We ran r2SCAN+D3(BJ) on MgSnO<sub>2</sub> (P2<sub>1</sub>/m, monoclinic) and found that its lattice constant a is 4.927 Å, its lattice constant b is 3.488 Å, its lattice constant c is 7.435 Å, its density is 4.672 g/cm³, its mean distance to the nearest neighbour is 2.022 Å and its β of the conventional cell is 103.2 °.
We ran DFT-PBE on HfTi5Si6 (Pmmm) (at 5 GPa) and found that its density of states within about 0.4 eV of the Fermi level is 0.562 states/eV per atom.
When PVS<sub>2</sub>Se<sub>2</sub> (P3m1, trigonal) is calculated with DFT (LDA), the net moment is 0.07 μB/atom.
When CuAlTi2O6 (R3) (-0.75% biaxial strain in the (0001) plane) is calculated with DFT-r2SCAN (remark: without LO-TO splitting), the top optical phonon is 738 cm-1.
We ran DFT-r2SCAN on Cd<sub>2</sub>SSe (P3m1, trigonal) (ordering with P3m1 symmetry, 50% of pairs unlike) (remark: doubtful: it includes the strain energy of another functional's geometry) and found that its energy relative to the P3m1 order with 33% unlike pairs is 0.311 meV/atom.
When CaHfAs<sub>2</sub> (R-3m, rhombohedral) (biaxially strained by -0.5% in the (0001) plane) is calculated with DFT-PBEsol, the strain normal to the (0001) plane is 0.431 %.
When Pb<sub>7</sub>Bi<sub>4</sub>Se<sub>13</sub> (C2/m, monoclinic) ([100] axis strained uniaxially by +1%) is calculated with GFN1-xTB (tight binding), the energy relative to the unstrained cell is 0.378 meV/atom and the uniaxial stress, positive in tension is 0.476 GPa.
We ran HSE06@PBE on a two-dimensional (2D) nanosheet of HfZrP<sub>2</sub>Br<sub>2</sub> (remark: doubtful) and found that its ionization energy is 7.06 eV.
We ran DFT (LDA) on SrAl2HfO6 (R32) and found that its mean electron mass is 0.73 m_e.
When TaWN<sub>2</sub> (Cm, monoclinic) (biaxially strained by +0.8% in the (001) plane) is calculated with DFT-r2SCAN, the longest distance from Ta to its first shell of neighbours is 2.091 Å and the strain normal to the (001) plane is -0.596 %.
When LuScNiO<sub>4</sub> (I4mm, tetragonal) is calculated with MACE-MPA-0 (machine-learned potential) (remark: without LO-TO splitting), the top optical phonon is 795 cm-1.
When Si<sub>9</sub>Ge<sub>3</sub>N<sub>16</sub> (P1, triclinic) is calculated with DFT-PBE, the mean electron mass is 0.50 m_e.